formula	case	functional	remark	C_Q (e²qQ/h) of ¹¹⁵In [MHz]
non-crystalline InGaZnO4 formed by cooling at 3 kelvin per picosecond	In atom (bonded to 5 O at 2.03 to 2.22 Å), defect-free quenched configuration #2	HSE06 on r2SCAN geometries	such values missed their lab check, which had only other elements; a learned potential made the glass	-129